{"compound": "Y₂Pd₄CuGa₃", "space_group": "#115", "system": "neutral Ga antisite on the Cu site (GaCu), 40-atom host supercell, chemical potentials taken from the elemental phases", "method": "hybrid DFT (HSE06)", "remark": "doubtful: it includes the strain energy of another functional's geometry", "formation enthalpy [eV]": -0.73}
{"compound": "Mg₃Zr₂", "space_group": "#166", "method": "SevenNet-0 (machine-learned potential)", "bulk modulus K [GPa]": 51}
{"compound": "FeCo₂Ni", "space_group": "#99", "system": "(110)-oriented surface, 3.5 Å thick", "method": "BEEF-vdW", "work function Φ [eV]": 4.82}
{"compound": "Fe₈Ir", "space_group": "#139", "system": "(100)-oriented surface, 8.5 Å thick", "method": "DFT (PBEsol)", "near-Fermi-level density of states (DOS, window half-width ≈ 0.2 eV) [states/eV per atom]": 1.194, "spin polarization around the Fermi energy [%]": -10.05, "largest local spin magnetic moment μ_spin [Bohr magnetons]": 2.890}
{"compound": "Ti₄Fe₂As₃", "system": "(010) surface slab, film thickness ca. 11 Å, Miller–Bravais indices {10-10} in the hexagonal parent, Nb substitution at the outermost Ti positions", "method": "DFT (PBEsol)", "total magnetic moment per atom [μ_B/atom]": 0.38}
{"compound": "La₂CoPtGe₄", "space_group": "#38", "system": "(010)-oriented surface, 8.6 Å thick", "method": "DFT (PBEsol)", "near-Fermi-level density of states (DOS, window half-width ≈ 0.2 eV) [states/eV per atom]": 0.592}
{"compound": "BaH2At", "space_group": "Cm", "system": "Br substituting for At (22-fold site), 1 in 8", "method": "DFT (PBEsol)", "unit cell dimension a [Å]": 6.497, "cell length b [Å]": 6.529, "unit cell dimension c [Å]": 10.38, "mean dopant–neighbour distance over the 22 closest atoms [Å]": 4.113, "relative change in volume per atom [%]": -0.872}
{"compound": "VPt₅Ni₆", "space_group": "#71", "system": "(001)-oriented surface, 16.9 Å thick", "method": "DFT (r2SCAN)", "near-Fermi-level density of states (DOS, window half-width ≈ 0.2 eV) [states/eV per atom]": 1.357}
{"compound": "YTi₂Ir₂", "space_group": "#139", "system": "(100)-oriented surface, 4.2 Å thick", "method": "hybrid DFT (HSE06)", "work function Φ [eV]": 3.77}
{"compound": "Ca₉In₄", "space_group": "#87", "method": "DFT (r2SCAN)", "near-Fermi-level density of states (DOS, window half-width ≈ 0.4 eV) [states/eV per atom]": 0.763}
{"compound": "CuMnBiSe₃", "space_group": "#11", "method": "DFT (PBEsol)", "remark": "not the ground state", "mean atomic volume [Å³ per atom]": 21.2}
{"compound": "V₃GaO₈", "space_group": "#8", "method": "DFT (r2SCAN)", "unit cell dimension a [Å]": 11.93, "cell length b [Å]": 3.671, "unit cell dimension c [Å]": 6.422, "∠(a, c) of the conventional cell [°]": 106.9}